Computed values

Compound  Space group  System  Theory  Remark  Highest optical phonon frequency at Γ [1/cm]
Ag<sub>2</sub>Al<sub>3</sub> intermetallic  #164  -  EAM (force field)  without LO-TO splitting  258
zinc-blende GaBi  F-43m  -3% biaxial strain in the (110) plane, other dimensions held  PET-MAD-S 1.6 (machine-learned potential)  without LO-TO splitting  205
antiperovskite Sr<sub>3</sub>SnO  -  -3% [110] uniaxial strain  PET-MAD-S 1.6 (machine-learned potential)  without LO-TO splitting  279
Ti<sub>2</sub>GeO<sub>6</sub>  #21  +2.4% [100] uniaxial strain  GGA-PBEsol  without LO-TO splitting  993
Ge3C  P3m1  -  GFN1-xTB (tight binding)  without LO-TO splitting  580
ZrCoBi intermetallic  #216  -1.5% [110] uniaxial strain  PET-OMAD-S (machine-learned potential)  without LO-TO splitting  228
ZrTe<sub>2</sub>O<sub>8</sub>  #164  -  PBE+D3(BJ)  without LO-TO splitting  940
Ba4TeSe3  Pm-3m  -  LDA  without LO-TO splitting  142